Crystal & Space group & System & Method & Remark & ²⁷Al C$_{Q}$ [MHz] & Spin-up minus spin-down electron count in the atom's Voronoi cell [electrons] \\
\hline
α-Al2O3 & R-3c & Mo on Al's site, charge -1, spin 1, about C3 symmetry, nucleus: Al with 6 O at 1.88 to 2.00 Å, 2.53 Å from the atom with the most spin & r2SCAN on HSE06 geometries & - & -1.10 & -0.010 \\
AlN & - & Ge$_\text{Al}$-v$_\text{N}$ associate, charge -1, spin 1/2, about Cs symmetry, nucleus: Al with 3 N at 1.92 to 1.96 Å, 2.77 Å from the atom with the most spin, mean of 2 alike & PBEsol on HSE06 geometries & this charge is never the stable one & 5.31 & 0.171 \\